Simulation summary

When thermal ALD of Co on Co(0001) from Co(CO)3(NO), then CH3OH (doses: 10 Pa for 2 s then 100 Pa for 10 s, with 5 s purges) is calculated with a mean-field microkinetic model on r²SCAN+rVV10//rev-vdW-DF2 (worse than guessing on published processes) (remark: this model missed its lab check; the model has no sink for the precursor's carbon, so any that stays limits growth; unlimited, CVD-like growth from an endless supply of gas, with solid C favoured; the cycles swing, perhaps falsely, and their mean is taken), the net Co GPC at 400 °C is 6200 atoms/nm².

When AB-type thermal ALD of CoSi$_{2}$ (A = CoCp(CO)2, B = SiH$_{2}$Cl$_{2}$) on mixed Co/Si-terminated CoSi$_{2}$(110) (doses: 10 Pa for 2 s then 100 Pa for 10 s, with 5 s purges) is calculated with a mean-field microkinetic model on optB88-vdW//rev-vdW-DF2 (worse than guessing on published processes) (remark: this model missed its lab check; the precursor already loosens a ligand as it lands; the model has no sink for the precursor's carbon, so any that stays limits growth; some by-products' volatility is assumed; saturation is unsure, as dense layers rebuild the surface; no growth of CoSi2, with solid C favoured; that may be false, as this functional puts deposition too far uphill), the net Co GPC at 100 °C is 0.00 atoms/nm², the net Si GPC at 100 °C is 0.00 atoms/nm², the net Co GPC at 200 °C is 0.00 atoms/nm² and the net Si GPC at 200 °C is 0.00 atoms/nm².